HSE06 run on CuSbS3 in P21/c finished: formation energy per atom = -0.1 eV/atom
HSE06 run on βII-lithium zinc silicate finished: formation energy per atom = -2.4 eV/atom
r2SCAN+rVV10 run on NiSn24Ge7Te32 in R3m finished: formation energy per atom = -0.2 eV/atom
r²SCAN run on Ga3Fe3Mn2 in Pmmm finished: formation energy per atom = -0.1 eV/atom
r2SCAN+D4 run on Nb2Te in C2/m finished: formation energy per atom = -0.3 eV/atom
r²SCAN run on Mn2CaF6 in P42/mnm finished: formation energy per atom = -3.3 eV/atom
r2SCAN+rVV10 run on VBiCa2O6 in Cmc21 finished: formation energy per atom = -2.8 eV/atom
r²SCAN run on Ba3SnO4 in Pmn21 finished: formation energy per atom = -2.5 eV/atom
r²SCAN run on Ba3(AsO4)2 in R-3m finished: formation energy per atom = -2.5 eV/atom [expt.: formation enthalpy = -3421.7 kJ/mol, or -2.728 eV/atom (298.15 K)]
r²SCAN run on TaNb4C4 in Cm finished: formation energy per atom = -0.7 eV/atom
vdW-DF3-opt2 run on Ta2NbSe2S4 in Cmcm finished: formation energy per atom = -1.0 eV/atom
r²SCAN run on Ni3O4 in Cmmm finished: formation energy per atom = -1.1 eV/atom